Calculated properties

1. Bi2(SO4)3 (bismuth sulfate) (C2/c): GW (G0W0@r²SCAN) computed bandgap 7.2 eV
2. U2LiRbS5 (I4/mcm): HSE computed bandgap 1.9 eV
3. AuYS2 (P63/mmc): r²SCAN+rVV10 computed bandgap 1.9 eV
4. Mn3Li2SbO8 (C2/m): HSE computed bandgap 2.1 eV
5. LaNiI (P-3m1): HSE computed bandgap 0.3 eV
6. Y6Bi3SbAs2 (C2/m): HSE computed bandgap 0.0 eV
7. Fe2As3 (R-3c): HSE computed bandgap 0.0 eV
8. CsH2Br3 (C2/c): HSE computed bandgap 5.7 eV
9. PtNi5 (Cmmm): HSE computed bandgap 0.0 eV
10. AgKSO4 (P63): HSE computed bandgap 4.4 eV
11. CrSc6S8 (I4/mmm): HSE computed bandgap 0.0 eV
12. Cu4Mg2La3 (C2/m): r²SCAN computed bandgap 0.0 eV
13. Sn2Sr (Fd-3m): r²SCAN computed bandgap 0.0 eV
14. MnPbLi2Br6 (R3): HSE computed bandgap 4.2 eV
15. HfZn6Ba6S14 (I4/mcm): HSE computed bandgap 3.0 eV
16. ZnPt2Pd4 (C2/m): r²SCAN computed bandgap 0.0 eV
17. Y5SbSe4 (Immm): r²SCAN+rVV10 computed bandgap 0.0 eV
18. PtTa2S6 (C2/m): HSE computed bandgap 0.0 eV
19. RuErSr2O6 (P21/c): HSE (remark: 4f levels left out) computed bandgap 2.4 eV
20. BiNiMg4 (C2/c): r²SCAN computed bandgap 0.0 eV
21. ZrAg3RbSe4 (P-43m): HSE computed bandgap 2.1 eV
22. C10H23N2O2PS2 (P-1): HSE computed bandgap 4.8 eV
23. SnRuFeHf (F-43m): r²SCAN computed bandgap 0.1 eV
24. Ag5Sc (P-62m): r²SCAN computed bandgap 0.0 eV
25. TlRbCs2I4 (P2/m): HSE computed bandgap 4.2 eV
26. Ba2TaO3N (Immm): HSE computed bandgap 1.9 eV
27. hexagonal CsNiF3 (P63/mmc): r²SCAN+U computed bandgap 5.2 eV
28. Sc2NiAs2 (P63mc): HSE computed bandgap 0.0 eV
29. Mn(BH4)2 (manganese borohydride) (I41/acd): HSE computed bandgap 5.3 eV
30. Zn2La (Imma): r²SCAN computed bandgap 0.0 eV
31. Rb2Ti2O5 (rubidium dititanate) (C2/m): HSE computed bandgap 5.2 eV
32. CuCoY2C (P4/mmm): r²SCAN computed bandgap 0.0 eV